formula & system & method & remark & result \\
\hline
Si$_{32}$P$_4$O$_{74}$ supercell representing PSG with Si/P = 8 & one Ne atom, at one supercell's bottleneck, ringed by 5 Si, 1 P and 6 O atoms and centred 2.13 Å from the nearest atom of the empty host, with a closest Ne–O contact of 2.40 Å & PBE0-D3(BJ) on r2SCAN+rVV10 geometries & not checked against measurements; the glass is a bond-switching model & permeation energy barrier ΔE$_{perm}$ (top of the easiest pathway through the glass, with the free gas as zero) 0.68 eV; energy barrier for diffusion along the easiest path through the glass (highest point minus lowest-energy site) 0.75 eV \\
Si$_{27}$C$_{18}$O$_{45}$H$_{54}$ supercell representing low-k OSG (SiCOH) with 2 terminal methyls per 3 Si & one Cl2 molecule & PBE0-D3(BJ) on r2SCAN+rVV10 geometries & not checked against measurements; the glass is a bond-switching model; for the intact gas, which may also react with the glass; in some cells a lower path may be missing, or the top is approximate, as no saddle converged, or what the saddle joins is unconfirmed & median percolation barrier for permeation through 5 glass cells, each measured from the free gas 0.38 eV; energy barrier for diffusion along the easiest path through the glass (highest point minus lowest-energy site, median of 5 supercells) 0.79 eV \\
amorphous SiO2 & one triplet O2 molecule, at one cell's bottleneck, in a ring of 7 Si and 7 O atoms, centred 2.25 Å from the nearest atom of the undisturbed glass, closest contact O to O 2.52 Å & r2SCAN+rVV10 & not checked against measurements; a learned potential made the glass; the search can miss sites where the gas takes an electron or reacts & permeation energy barrier ΔE$_{perm}$ (top of the easiest pathway through the glass, with the free gas as zero) 0.45 eV; energy barrier for diffusion along the easiest path through the glass (highest point minus lowest-energy site) 0.74 eV; ZPVE contribution to the permeation energy barrier 0.05 eV \\
amorphous hydrogenated silicon carbonitride (a-SiCN:H) containing 39 at.% hydrogen (Si$_{36}$N$_{22}$C$_{28}$H$_{54}$ model) & one Ar atom, single-cell bottleneck, center-to-nearest-atom distance 2.05 Å in the pristine glass, closest approach 2.21 Å between Ar and H & PBE0-D3(BJ) on r2SCAN+rVV10 geometries & not checked against measurements; the glass is a bond-switching model & permeation energy barrier ΔE$_{perm}$ (top of the easiest pathway through the glass, with the free gas as zero) 0.58 eV; energy barrier for diffusion along the easiest path through the glass (highest point minus lowest-energy site) 0.70 eV \\
amorphous Si4O5N2 & one CO2 molecule, at one cell's bottleneck, in a ring of 6 Si, 3 N and 3 O atoms, centred 1.77 Å from the nearest atom of the undisturbed glass, closest contact C to O 2.40 Å & r2SCAN+rVV10 & not checked against measurements; a learned potential made the glass; for the intact gas, which may also react with the glass & permeation energy barrier ΔE$_{perm}$ (top of the easiest pathway through the glass, with the free gas as zero) 1.28 eV; energy barrier for diffusion along the easiest path through the glass (highest point minus lowest-energy site) 1.80 eV; ZPVE contribution to the permeation energy barrier 0.05 eV \\
FSG (SiOF) with 7 at.% F (modeled as Si$_{36}$F$_8$O$_{68}$) & one Kr atom, at the migration bottleneck of one glass model, inside a ring with 11 Si and 11 O members, centred 2.11 Å from the nearest atom before gas insertion, tightest contact 2.88 Å from guest Kr to host O & r2SCAN on r2SCAN+rVV10 geometries & not checked against measurements; the glass is a bond-switching model & permeation energy barrier ΔE$_{perm}$ (top of the easiest pathway through the glass, with the free gas as zero) 1.22 eV; energy barrier for diffusion along the easiest path through the glass (highest point minus lowest-energy site) 1.23 eV \\
organosilicate glass (SiCOH) with CH2 as a quarter of its bridges (modelled as Si32C16O48H32) & one Ne atom & r2SCAN+rVV10 & not checked against measurements; the glass is a bond-switching model & median percolation barrier for permeation through 5 glass cells, each measured from the free gas 0.17 eV; permeation barrier height ΔE‡ + ΔZPE (highest point of the easiest path through the glass minus the free gas, median of 5 cells) 0.19 eV; energy barrier for diffusion along the easiest path through the glass (highest point minus lowest-energy site, median of 5 supercells) 0.31 eV; ZPVE-corrected diffusion energy barrier (top of the easiest percolation path through the glass, lowest-energy site taken as zero, median over 5 cells) 0.32 eV \\
amorphous Al2O3 & one Kr atom, at one cell's bottleneck, in a ring of 6 Al and 6 O atoms, centred 1.17 Å from the nearest atom of the undisturbed glass, closest contact Kr to Al 2.39 Å & PBE0-D3(BJ) on r2SCAN+rVV10 geometries & not checked against measurements; a learned potential made the glass; bonds of the glass change; a lower path may be missing & permeation energy barrier ΔE$_{perm}$ (top of the easiest pathway through the glass, with the free gas as zero) 6.98 eV; energy barrier for diffusion along the easiest path through the glass (highest point minus lowest-energy site) 5.86 eV \\
amorphous-phase ZrO$_2$ & one Ne atom, at the migration bottleneck of one glass model, inside a ring with 4 Zr and 4 O members, centred 0.75 Å from the nearest atom before gas insertion, tightest contact 2.28 Å from guest Ne to host O & PBE0-D3(BJ) on r2SCAN+rVV10 geometries & not checked against measurements; a learned potential made the glass; bonds of the glass change & permeation energy barrier ΔE$_{perm}$ (top of the easiest pathway through the glass, with the free gas as zero) 3.03 eV; energy barrier for diffusion along the easiest path through the glass (highest point minus lowest-energy site) 2.54 eV \\
borophosphosilicate glass with a 3:2:14 molar ratio of boron to phosphorus to silicon (model composition Si$_{28}$B$_6$P$_4$O$_{75}$) & one N2 molecule, at one cell's bottleneck, in a ring of 5 Si, 1 B, 1 P and 7 O atoms, centred 2.26 Å from the nearest atom of the undisturbed glass, closest contact N to B 2.54 Å & PBE0-D3(BJ) on r2SCAN+rVV10 geometries & not checked against measurements; the glass is a bond-switching model & permeation energy barrier ΔE$_{perm}$ (top of the easiest pathway through the glass, with the free gas as zero) 0.80 eV; energy barrier for diffusion along the easiest path through the glass (highest point minus lowest-energy site) 1.01 eV \\
non-crystalline SiOCN with 11 atom % H (represented by Si$_{40}$O$_{40}$N$_{18}$C$_{10}$H$_{14}$) & one Ne atom, bottleneck ring of one model cell (9 Si, 6 N, 3 O), center-to-nearest-atom distance 1.61 Å in the undisturbed glass, minimum contact distance 1.99 Å (Ne···H) & r2SCAN+rVV10 & not checked against measurements; the glass is a bond-switching model & permeation energy barrier ΔE$_{perm}$ (top of the easiest pathway through the glass, with the free gas as zero) 0.28 eV; energy barrier for diffusion along the easiest path through the glass (highest point minus lowest-energy site) 0.43 eV; ZPVE contribution to the permeation energy barrier 0.02 eV \\
hydrogenated amorphous SiC with 42 atomic percent hydrogen (simulated as Si$_{40}$C$_{44}$H$_{60}$) & one HF molecule, closest guest–host pair H···H at 1.24 Å, in one cell's bottleneck centred 1.34 Å from the nearest atom of the glass without the guest & PBE0-D3(BJ) on r2SCAN+rVV10 geometries & not checked against measurements; the glass is a bond-switching model & permeation energy barrier ΔE$_{perm}$ (top of the easiest pathway through the glass, with the free gas as zero) 0.15 eV; energy barrier for diffusion along the easiest path through the glass (highest point minus lowest-energy site) 0.51 eV \\
amorphous-phase Si$_3$N$_4$ & one H2 molecule, at the migration bottleneck of one glass model, inside a ring with 4 Si and 4 N members, centred 1.65 Å from the nearest atom before gas insertion, tightest contact 1.89 Å from guest H to host N & PBE0-D3(BJ) on r2SCAN+rVV10 geometries & not checked against measurements; a learned potential made the glass; for the intact gas, which may also react with the glass & permeation energy barrier ΔE$_{perm}$ (top of the easiest pathway through the glass, with the free gas as zero) 3.03 eV; energy barrier for diffusion along the easiest path through the glass (highest point minus lowest-energy site) 2.82 eV \\
hydrogenated amorphous silicon, with 10% H (modelled as H12Si108) & one H2O molecule, at one cell's bottleneck, in a ring of 16 Si atoms, centred 1.42 Å from the nearest atom of the undisturbed glass, closest contact H to H 1.39 Å & PBE0-D3(BJ) on r2SCAN+rVV10 geometries & not checked against measurements; a learned potential made the glass; for the intact gas, which may also react with the glass; one of the path's saddles is unconfirmed, so the barrier may be too low & permeation energy barrier ΔE$_{perm}$ (top of the easiest pathway through the glass, with the free gas as zero) 0.94 eV; energy barrier for diffusion along the easiest path through the glass (highest point minus lowest-energy site) 1.20 eV \\
methylated silica glass (SiCOH) with three Si atoms per methyl group (simulation cell Si$_{30}$C$_{10}$O$_{55}$H$_{30}$) & one CO molecule, in the ring of 11 Si and 11 O atoms forming one cell's bottleneck, centred 1.73 Å from the nearest atom of the undisturbed network, closest approach 2.29 Å (O to H) & r2SCAN on r2SCAN+rVV10 geometries & not checked against measurements; the glass is a bond-switching model & permeation energy barrier ΔE$_{perm}$ (top of the easiest pathway through the glass, with the free gas as zero) 0.73 eV; energy barrier for diffusion along the easiest path through the glass (highest point minus lowest-energy site) 0.83 eV \\